Relaxed structures from a DFT study of interstitial C near the interface of nitrided SiO2 on 4H-SiC(11-20)

They can include metastable forms and reference structures, such as a clean host or a free molecule. Learned potentials proposed many of the starting structures, and made any amorphous part.

A periodic cell (C69H4N12O60Si107, charge +1, net moment 1 μB), relaxed in r2SCAN:
252
Lattice="10.6618 0 0 0 10.0772 0 0.2082 1.0451 27.3764" pbc="T T T"
C 5.129 7.17 0.181
Si 2.577 0.129 0.595
C 2.679 2.071 0.556
Si 0.904 2.872 0.637
Si 6.652 8.069 0.601
Si 8.057 0.522 0.704
Si 9.903 5.404 0.672
C 6.351 9.852 0.693
Si 6.231 2.839 0.804
Si 4.419 5.054 0.798
Si 0.868 7.837 0.813
N 7.85 2.24 0.918
N 0.822 4.637 0.867
N 6.103 4.6 0.915
N 4.136 6.84 0.862
N 0.954 9.593 0.877
N 9.967 7.136 0.957
C 10.665 2.135 2.148
C 8.877 4.697 2.126
C 3.585 9.641 2.125
Si 0.041 0.246 2.199
Si 5.353 0.265 2.207
Si 3.52 2.679 2.226
Si 8.883 2.818 2.211
Si 1.73 5.25 2.243
Si 7.099 5.297 2.193
C 7.165 7.2 2.156
Si 8.967 7.813 2.227
C 8.929 9.725 2.151
C 5.303 2.139 2.264
C 3.484 4.568 2.275
C 1.766 7.141 2.286
Si 3.474 7.782 2.33
Si 2.669 0.209 3.746
Si 8.031 0.261 3.746
C 4.469 7.151 3.749
Si 6.248 7.811 3.736
C 6.245 9.694 3.732
C 2.641 2.093 3.753
C 8.021 2.163 3.764
Si 0.866 2.745 3.751
Si 6.227 2.769 3.783
C 0.866 4.637 3.779
C 6.235 4.67 3.762
Si 4.439 5.244 3.786
Si 9.757 5.291 3.752
C 9.766 7.19 3.795
Si 0.879 7.794 3.812
C 0.891 9.683 3.765
Si 5.354 0.239 5.291
Si 10.675 0.241 5.314
C 5.338 2.135 5.303
C 10.663 2.131 5.297
Si 3.554 2.741 5.302
Si 8.89 2.764 5.317
C 3.551 4.633 5.308
C 8.883 4.653 5.291
Si 1.771 5.267 5.315
Si 7.111 5.286 5.31
C 1.792 7.165 5.314
C 7.114 7.18 5.279
Si 3.569 7.787 5.316
Si 8.888 7.807 5.323
C 3.575 9.674 5.278
C 8.896 9.693 5.29
C 2.673 2.127 6.838
C 8.004 2.138 6.848
Si 0.895 2.753 6.845
Si 6.227 2.76 6.849
C 0.893 4.642 6.846
C 6.227 4.648 6.84
Si 9.781 5.279 6.842
C 4.458 7.166 6.837
C 9.787 7.174 6.842
Si 6.232 7.799 6.833
C 0.904 9.682 6.846
C 6.234 9.686 6.825
Si 2.679 10.31 6.841
Si 8.011 10.322 6.843
Si 4.45 5.269 6.851
Si 0.903 7.794 6.855
C 5.34 2.134 8.373
C 10.673 2.13 8.38
Si 3.564 2.754 8.39
Si 8.896 2.756 8.394
C 3.563 4.643 8.379
C 8.896 4.644 8.376
Si 1.787 5.274 8.386
Si 7.122 5.279 8.381
C 1.797 7.169 8.374
C 7.128 7.173 8.358
Si 3.571 7.795 8.386
Si 8.904 7.796 8.383
C 3.571 9.684 8.374
C 8.903 9.685 8.375
Si 5.348 10.318 8.372
Si 10.68 10.314 8.398
C 2.675 2.131 9.931
C 8.006 2.133 9.93
Si 0.895 2.75 9.929
Si 6.229 2.76 9.914
C 0.899 4.639 9.916
C 6.235 4.649 9.913
Si 4.46 5.277 9.918
Si 9.785 5.272 9.923
C 4.472 7.174 9.914
C 9.801 7.167 9.906
Si 0.917 7.791 9.917
Si 6.249 7.798 9.904
C 0.91 9.68 9.94
C 6.242 9.685 9.895
Si 2.686 10.312 9.932
Si 8.02 10.316 9.924
C 5.349 2.144 11.441
C 1.816 7.17 11.432
C 7.144 7.179 11.428
Si 8.931 7.796 11.448
Si 5.367 10.32 11.434
C 10.671 2.125 11.462
Si 8.887 2.743 11.487
Si 3.559 2.761 11.479
C 8.889 4.637 11.464
C 3.584 4.652 11.451
Si 1.799 5.263 11.451
Si 7.117 5.283 11.457
Si 3.596 7.795 11.466
C 3.58 9.692 11.471
C 8.908 9.688 11.461
Si 10.685 10.305 11.5
Si 0.861 2.718 13.034
Si 6.222 2.767 13.001
C 0.9 4.622 12.995
C 6.235 4.657 13.031
Si 4.45 5.286 13.016
Si 9.814 5.28 12.979
C 4.523 7.169 13.022
C 9.858 7.167 12.975
Si 0.966 7.785 12.995
Si 6.289 7.794 12.992
C 6.265 9.688 12.967
Si 2.677 10.333 13.025
Si 8.043 10.295 13.037
C 2.636 2.141 13.057
C 7.99 2.122 13.062
C 0.924 9.673 13.092
N 10.548 1.998 14.347
N 5.196 2.137 14.274
N 3.462 4.622 14.329
N 1.989 7.102 14.257
N 7.295 7.135 14.288
Si 1.852 5.367 14.432
N 8.99 9.577 14.372
Si 5.321 10.451 14.391
Si 3.616 2.869 14.49
Si 7.215 5.375 14.481
Si 3.566 7.817 14.492
Si 8.908 7.814 14.459
C 3.624 9.682 14.499
Si 8.964 2.761 14.562
C 8.971 4.664 14.562
Si 10.584 10.322 14.587
H 3.113 10.035 15.405
O 6.336 10.108 15.59
O 0.887 5.15 15.747
H 8.382 2.267 15.828
O 6.444 4.914 15.823
O 9.615 7.106 15.766
Si 9.948 5.496 15.936
O 4.195 7.309 15.9
O 3.122 2.515 16.016
O 0.475 9.877 16.086
O 4.149 4.675 17.14
Si 5.731 5.037 17.249
Si 6.4 10.004 17.172
Si 3.325 3.318 17.43
O 9.501 5.05 17.427
Si 4.638 7.583 17.427
O 5.144 9.104 17.637
O 7.792 9.335 17.582
Si 0.574 9.976 17.721
O 6.405 1.4 17.783
O 5.837 6.554 17.782
O 0.386 1.454 18.09
O 1.891 3.596 18.09
O 6.4 3.987 18.271
O 2.003 9.488 18.324
O 3.4 7.326 18.43
O 4.209 2.493 18.521
O 10.119 9.138 18.561
Si 5.819 2.55 18.725
Si 0.93 2.662 18.996
Si 9.854 5.016 19.003
Si 8.566 9.289 18.992
O 0.421 6.038 19.309
Si 2.779 8.493 19.356
O 10.308 3.529 19.451
O 7.947 8.036 19.796
O 8.612 5.489 19.945
O 8.309 10.604 19.916
O 4.034 9.167 20.126
O 1.811 2.122 20.237
O 6.299 2.298 20.232
O 1.8 7.9 20.501
Si 0.69 6.765 20.735
Si 8.463 6.882 20.784
Si 7.25 1.2 20.945
O 9.94 7.365 21.273
Si 4.649 9.744 21.497
O 6.234 10.116 21.477
Si 2.409 1.789 21.677
O 3.812 1.016 21.75
O 1.124 5.675 21.864
O 8.097 1.98 22.091
O 7.472 6.719 22.05
O 1.258 0.911 22.426
O 2.728 3.122 22.55
O 9.745 4.103 22.546
O 4.428 8.666 22.684
O 7.042 4.267 22.84
Si 8.363 3.324 22.954
Si 0.271 5.083 23.106
Si 6.875 5.822 23.27
O 5.354 6.338 23.595
O 10.3 6.26 23.977
Si 4.947 7.876 23.982
Si 1.072 10.817 24.015
Si 2.412 3.313 24.117
O 1.267 4.425 24.191
O 10.193 10.854 24.407
O 8.608 2.918 24.518
O 1.811 9.488 24.523
O 7.749 5.958 24.638
O 6.299 8.511 24.56
O 8.982 8.232 24.661
O 1.815 1.963 24.769
O 7.673 10.595 24.794
O 3.69 3.656 25.034
Si 9.164 6.656 25.012
Si 8.936 1.467 25.118
Si 7.679 9.031 25.139
O 3.865 8.095 25.187
Si 2.737 9.101 25.773
O 9.532 6.237 26.542
Si 4.018 3.864 26.589
O 3.33 10.402 26.633
O 9.145 1.439 26.721
O 7.813 8.788 26.739
H 0.369 3.615 26.776
O 4 5.491 26.827
O 1.795 8.329 26.841
O 5.585 3.427 26.851
H 6.018 1.101 27.159

A periodic cell (C69H4N12O60Si107), relaxed in r2SCAN:
252
Lattice="10.6618 0 0 0 10.0772 0 0.2082 1.0451 27.3764" pbc="T T T"
C 6.681 0.139 0.001
Si 8.36 0.541 0.497
Si 2.577 0.148 0.636
C 2.687 2.115 0.582
Si 0.918 2.87 0.66
Si 9.914 5.363 0.706
Si 6.267 2.856 0.777
Si 4.52 5.248 0.832
Si 6.139 7.691 0.807
Si 0.893 7.816 0.799
C 5.885 9.486 0.799
N 7.925 2.227 0.864
N 0.838 4.626 0.889
N 6.167 4.602 0.943
N 9.966 7.112 0.906
N 0.957 9.575 0.885
N 4.555 6.978 0.963
C 8.935 9.704 2.079
Si 0.05 0.214 2.209
Si 5.165 0.24 2.228
C 5.314 2.116 2.225
C 10.676 2.109 2.159
Si 3.539 2.722 2.221
Si 8.899 2.794 2.207
C 8.904 4.665 2.161
Si 1.769 5.25 2.243
Si 7.129 5.255 2.249
C 7.177 7.121 2.222
Si 8.935 7.789 2.174
C 3.453 9.633 2.224
C 3.528 4.608 2.269
C 1.812 7.125 2.258
Si 3.572 7.729 2.255
Si 7.999 0.243 3.675
C 8.015 2.141 3.747
C 6.209 9.675 3.705
Si 2.62 0.199 3.775
C 2.648 2.098 3.755
Si 0.877 2.74 3.751
Si 6.22 2.74 3.768
C 0.883 4.631 3.783
C 6.231 4.631 3.79
Si 4.444 5.252 3.797
Si 9.774 5.283 3.754
C 4.462 7.154 3.799
C 9.775 7.184 3.763
Si 0.899 7.778 3.787
Si 6.243 7.781 3.761
C 0.857 9.668 3.791
Si 5.334 0.222 5.28
Si 10.641 0.227 5.309
C 5.33 2.115 5.298
C 10.657 2.12 5.296
Si 3.549 2.735 5.299
Si 8.884 2.748 5.299
C 3.553 4.624 5.322
C 8.886 4.64 5.293
Si 1.776 5.259 5.315
Si 7.11 5.267 5.315
C 1.787 7.155 5.316
C 7.117 7.163 5.302
Si 3.565 7.781 5.321
Si 8.888 7.794 5.296
C 3.553 9.669 5.3
C 8.864 9.682 5.259
C 2.663 2.119 6.843
C 7.995 2.126 6.839
Si 0.886 2.744 6.838
Si 6.218 2.747 6.837
C 0.888 4.633 6.848
C 6.222 4.636 6.85
Si 9.777 5.27 6.835
C 9.779 7.166 6.834
Si 0.894 7.785 6.844
Si 6.226 7.785 6.835
C 0.884 9.674 6.848
C 6.218 9.673 6.822
Si 2.663 10.303 6.842
Si 7.992 10.308 6.817
Si 4.445 5.263 6.853
C 4.451 7.158 6.855
C 5.329 2.125 8.37
C 10.661 2.121 8.379
Si 3.552 2.747 8.384
Si 8.885 2.746 8.382
C 3.555 4.635 8.386
C 8.888 4.636 8.376
Si 1.779 5.266 8.381
Si 7.114 5.269 8.379
C 1.787 7.161 8.375
C 7.119 7.163 8.366
Si 3.562 7.786 8.387
Si 8.894 7.787 8.369
C 3.555 9.676 8.382
C 8.888 9.677 8.364
Si 5.333 10.308 8.363
Si 10.665 10.305 8.39
C 2.662 2.124 9.932
C 7.994 2.125 9.925
Si 0.883 2.743 9.921
Si 6.217 2.752 9.905
C 0.889 4.632 9.916
C 6.224 4.64 9.915
Si 4.45 5.27 9.916
Si 9.775 5.264 9.916
C 4.461 7.167 9.923
C 9.79 7.16 9.903
Si 0.906 7.784 9.91
Si 6.238 7.79 9.902
C 0.896 9.673 9.94
C 6.228 9.677 9.892
Si 2.672 10.305 9.929
Si 8.005 10.308 9.91
C 5.335 2.137 11.438
Si 1.787 5.257 11.445
C 1.803 7.164 11.432
C 7.132 7.172 11.43
Si 8.919 7.789 11.439
Si 5.352 10.313 11.426
C 10.657 2.119 11.459
Si 8.873 2.736 11.477
Si 3.546 2.755 11.472
C 3.573 4.646 11.453
C 8.878 4.631 11.462
Si 7.105 5.276 11.451
Si 3.584 7.789 11.466
C 3.565 9.686 11.473
C 8.893 9.681 11.454
Si 10.671 10.298 11.492
Si 0.846 2.713 13.027
Si 6.207 2.761 12.994
C 0.887 4.616 12.992
C 6.222 4.651 13.029
Si 4.438 5.281 13.012
Si 9.801 5.274 12.972
C 4.51 7.163 13.03
C 9.845 7.162 12.971
Si 0.952 7.779 12.989
Si 6.276 7.789 12.989
C 6.25 9.683 12.962
Si 2.662 10.328 13.021
Si 8.028 10.289 13.026
C 2.622 2.135 13.054
C 7.976 2.117 13.056
C 0.908 9.668 13.092
N 10.532 1.997 14.342
N 5.182 2.132 14.271
N 3.449 4.617 14.327
N 1.973 7.098 14.256
N 7.282 7.131 14.288
Si 1.84 5.362 14.425
N 8.973 9.572 14.365
Si 5.305 10.445 14.382
Si 3.601 2.864 14.481
Si 7.202 5.371 14.474
Si 3.549 7.813 14.494
Si 8.895 7.81 14.451
C 3.608 9.679 14.497
Si 8.948 2.757 14.553
C 8.957 4.66 14.56
Si 10.564 10.321 14.58
H 3.1 10.034 15.404
O 6.315 10.093 15.583
O 0.877 5.146 15.742
H 8.368 2.263 15.821
O 6.422 4.917 15.814
O 9.604 7.104 15.761
Si 9.938 5.493 15.93
O 4.154 7.316 15.918
O 3.105 2.512 16.008
O 0.436 9.895 16.091
O 4.124 4.68 17.135
Si 5.707 5.042 17.237
Si 6.379 10.003 17.164
Si 3.303 3.32 17.418
O 9.504 5.051 17.425
Si 4.616 7.588 17.44
O 5.125 9.109 17.643
O 7.768 9.333 17.578
Si 0.539 9.973 17.725
O 6.386 1.406 17.759
O 5.818 6.557 17.775
O 0.379 1.442 18.139
O 1.867 3.592 18.076
O 6.378 3.99 18.255
O 1.968 9.458 18.293
O 4.19 2.494 18.506
O 3.402 7.331 18.473
O 10.087 9.126 18.558
Si 5.8 2.552 18.706
Si 0.926 2.67 19.017
Si 9.847 5.021 19.004
Si 8.534 9.28 18.993
O 0.414 6.037 19.328
Si 2.745 8.508 19.362
O 10.296 3.534 19.456
O 7.894 8.034 19.795
O 8.592 5.498 19.92
O 8.295 10.607 19.904
O 3.961 9.264 20.108
O 6.286 2.304 20.207
O 1.826 2.191 20.265
O 1.771 7.914 20.508
Si 0.653 6.787 20.749
Si 8.424 6.877 20.778
Si 7.228 1.203 20.927
O 9.895 7.398 21.248
O 6.215 10.108 21.431
Si 4.618 9.8 21.479
O 3.887 1.137 21.73
Si 2.446 1.849 21.701
O 1.053 5.724 21.911
O 7.455 6.663 22.043
O 8.059 1.995 22.069
O 1.366 0.864 22.404
O 2.678 3.171 22.611
O 9.642 4.182 22.556
O 4.339 8.698 22.628
O 6.98 4.247 22.93
Si 8.316 3.315 22.977
Si 10.823 5.155 23.143
Si 6.839 5.826 23.3
O 5.323 6.379 23.58
Si 4.976 7.951 23.911
O 10.194 6.355 23.997
Si 1.111 10.773 23.987
Si 2.301 3.365 24.173
O 1.126 4.45 24.218
O 6.419 8.606 24.178
O 10.189 10.711 24.211
O 8.641 2.809 24.485
O 1.909 9.506 24.545
O 7.698 5.99 24.672
O 1.708 1.986 24.766
Si 9.071 1.377 25.091
O 3.54 3.789 25.101
Si 9.11 6.639 25.141
O 8.931 8.241 25.115
O 7.744 10.536 25.073
O 4.027 8.221 25.206
Si 7.502 8.962 25.299
Si 2.836 9.141 25.818
O 9.609 1.546 26.614
Si 3.967 4.033 26.636
O 9.521 6.074 26.602
O 6.987 8.418 26.73
O 3.337 10.473 26.657
H 0.4 3.629 26.791
O 5.547 3.631 26.808
O 1.862 8.336 26.833
O 3.995 5.654 26.894
H 6.452 2.082 26.967

A periodic cell (C69H4N12O60Si107, charge -1, net moment 1 μB), relaxed in r2SCAN:
252
Lattice="10.6618 0 0 0 10.0772 0 0.2082 1.0451 27.3764" pbc="T T T"
N 5.045 6.792 0.347
C 3.789 7.477 0.38
Si 2.541 0.249 0.628
C 2.669 2.171 0.577
Si 0.912 2.927 0.644
Si 4.705 5.161 0.644
Si 6.42 7.782 0.637
Si 7.982 0.361 0.737
Si 9.912 5.422 0.682
C 6.251 9.653 0.725
Si 6.272 2.762 0.808
Si 0.787 7.904 0.773
N 7.854 2.098 0.941
N 6.287 4.486 0.898
N 0.839 4.685 0.858
N 9.897 7.153 0.95
N 0.913 9.663 0.897
C 3.584 4.704 2.144
C 8.917 4.668 2.136
Si 3.405 7.91 2.148
Si 5.295 0.255 2.208
Si 10.677 0.275 2.214
C 10.671 2.161 2.159
Si 3.544 2.788 2.192
Si 8.887 2.78 2.194
Si 1.793 5.34 2.178
Si 7.153 5.258 2.204
C 7.187 7.151 2.197
Si 8.931 7.803 2.244
C 8.91 9.703 2.197
C 3.5 9.783 2.195
C 5.303 2.141 2.266
C 1.696 7.216 2.267
Si 2.649 0.296 3.747
Si 8.007 0.266 3.749
C 2.648 2.189 3.746
Si 0.877 2.801 3.736
C 0.91 4.686 3.747
Si 4.452 5.322 3.7
Si 9.791 5.306 3.734
C 4.436 7.223 3.652
Si 6.228 7.814 3.703
C 6.227 9.704 3.739
C 8.017 2.17 3.771
Si 6.222 2.783 3.77
C 6.238 4.679 3.76
C 9.761 7.203 3.809
Si 0.863 7.835 3.793
C 0.874 9.732 3.788
Si 3.565 7.831 5.242
Si 5.341 0.262 5.278
Si 10.662 0.275 5.308
C 5.335 2.159 5.304
C 10.664 2.169 5.295
Si 3.559 2.799 5.277
Si 8.891 2.787 5.302
C 3.571 4.689 5.27
C 8.894 4.674 5.284
Si 1.788 5.309 5.28
Si 7.114 5.307 5.287
C 1.79 7.205 5.302
C 7.098 7.2 5.278
Si 8.875 7.823 5.31
C 3.56 9.722 5.279
C 8.885 9.714 5.303
Si 2.677 0.267 6.825
Si 8.003 0.266 6.835
C 2.675 2.165 6.83
C 8.003 2.161 6.848
Si 0.897 2.786 6.827
Si 6.226 2.784 6.832
C 0.902 4.675 6.83
C 6.231 4.673 6.833
Si 4.455 5.308 6.81
Si 9.787 5.304 6.822
C 4.451 7.204 6.805
C 9.784 7.198 6.84
Si 0.903 7.824 6.831
Si 6.226 7.823 6.812
C 0.899 9.714 6.85
C 6.227 9.711 6.826
C 5.34 2.158 8.371
C 10.674 2.156 8.376
Si 3.564 2.783 8.37
Si 8.896 2.779 8.38
C 3.568 4.673 8.361
C 8.899 4.667 8.37
Si 1.79 5.301 8.362
Si 7.123 5.302 8.363
C 1.795 7.195 8.366
C 7.125 7.196 8.353
Si 3.57 7.821 8.353
Si 8.903 7.818 8.369
C 3.567 9.711 8.372
C 8.901 9.707 8.378
Si 5.345 10.341 8.359
Si 10.678 10.339 8.387
C 2.676 2.153 9.925
C 8.006 2.152 9.928
Si 0.896 2.771 9.914
Si 6.229 2.779 9.902
C 0.903 4.66 9.906
C 6.237 4.668 9.907
Si 4.462 5.298 9.896
Si 9.787 5.291 9.907
C 4.471 7.196 9.899
C 9.801 7.187 9.903
Si 0.918 7.811 9.901
Si 6.249 7.817 9.89
C 0.91 9.701 9.939
C 6.241 9.705 9.893
Si 2.687 10.333 9.919
Si 8.019 10.335 9.914
C 5.349 2.16 11.438
C 3.586 4.669 11.442
Si 1.8 5.28 11.436
Si 7.118 5.297 11.444
C 1.816 7.187 11.425
C 7.145 7.194 11.424
Si 3.598 7.811 11.448
Si 8.933 7.811 11.438
Si 5.367 10.335 11.425
C 10.672 2.142 11.458
Si 3.56 2.777 11.466
Si 8.887 2.758 11.476
C 8.892 4.653 11.459
C 3.579 9.709 11.467
C 8.909 9.703 11.459
Si 10.687 10.32 11.489
Si 0.862 2.728 13.025
Si 6.221 2.777 12.993
C 0.903 4.634 12.988
C 6.236 4.668 13.027
Si 4.451 5.296 13.003
Si 9.815 5.29 12.969
C 4.524 7.179 13.012
C 9.859 7.178 12.973
Si 0.968 7.796 12.985
Si 6.29 7.803 12.983
C 6.265 9.699 12.964
Si 2.68 10.343 13.019
Si 8.044 10.304 13.029
C 7.99 2.132 13.057
C 2.638 2.152 13.056
C 0.925 9.684 13.09
N 10.549 2.006 14.343
N 5.199 2.145 14.275
N 3.466 4.629 14.326
N 1.99 7.111 14.252
N 7.294 7.14 14.288
Si 1.856 5.374 14.422
N 8.989 9.582 14.37
Si 5.326 10.458 14.388
Si 3.616 2.876 14.488
Si 7.214 5.378 14.477
Si 3.57 7.821 14.481
Si 8.91 7.817 14.456
C 3.628 9.688 14.497
Si 8.964 2.768 14.552
C 8.973 4.67 14.556
Si 10.583 10.328 14.581
H 3.116 10.038 15.404
O 6.342 10.112 15.587
O 0.897 5.152 15.743
H 8.385 2.277 15.821
O 6.445 4.903 15.819
O 9.613 7.101 15.766
Si 9.954 5.489 15.934
O 4.198 7.295 15.885
O 3.122 2.509 16.015
O 0.462 9.879 16.083
O 4.154 4.635 17.163
Si 6.415 9.973 17.167
Si 5.737 5.007 17.251
O 9.528 5.016 17.422
Si 4.641 7.562 17.415
Si 3.346 3.266 17.453
O 5.146 9.084 17.612
O 7.785 9.26 17.575
Si 0.562 9.939 17.723
O 6.463 1.365 17.789
O 5.836 6.528 17.773
O 0.381 1.407 18.129
O 1.933 3.504 18.167
O 6.418 3.954 18.263
O 1.999 9.444 18.289
O 3.404 7.301 18.415
O 4.258 2.429 18.51
O 10.11 9.078 18.541
Si 5.865 2.508 18.734
Si 9.891 4.973 19.001
Si 8.557 9.211 18.993
Si 0.95 2.582 19.071
O 0.451 6.005 19.294
Si 2.786 8.475 19.343
O 10.336 3.49 19.461
O 7.934 7.955 19.791
O 8.643 5.435 19.93
O 8.302 10.527 19.907
O 4.037 9.171 20.083
O 6.351 2.264 20.236
O 1.763 1.997 20.332
O 1.803 7.883 20.478
Si 0.701 6.741 20.725
Si 8.474 6.813 20.793
Si 7.267 1.134 20.964
O 9.947 7.347 21.235
Si 4.641 9.66 21.509
O 6.223 10.068 21.465
O 3.809 0.928 21.791
Si 2.381 1.669 21.791
O 1.129 5.657 21.845
O 8.162 1.887 22.082
O 7.517 6.588 22.06
O 2.704 3.032 22.607
O 9.854 3.989 22.554
O 4.428 8.482 22.58
O 1.292 10.858 22.585
O 7.166 4.144 22.911
Si 8.488 3.193 22.997
Si 0.314 5.052 23.116
Si 6.914 5.706 23.304
O 5.381 6.197 23.553
O 10.237 6.195 23.937
Si 4.943 7.748 23.941
Si 2.404 3.298 24.178
O 1.385 4.533 24.194
Si 1.23 10.691 24.218
O 6.347 8.44 24.314
O 8.819 2.712 24.513
O 10.335 10.55 24.614
O 7.747 5.878 24.688
O 8.972 8.156 24.736
O 2.248 9.576 24.675
O 1.643 2.057 24.841
O 7.731 10.481 24.784
Si 9.163 6.589 25.047
O 3.716 3.584 25.057
Si 7.615 8.919 25.135
Si 9.05 1.252 25.171
O 3.942 7.945 25.164
Si 3.028 9.02 26.112
Si 4.061 3.859 26.606
O 9.562 6.166 26.557
O 3.306 10.678 26.647
O 1.574 8.461 26.74
O 7.564 8.612 26.715
O 9.107 1.263 26.78
H 0.358 3.65 26.8
O 4.165 5.475 26.779
O 5.604 3.333 26.874
H 5.934 11.014 27.191
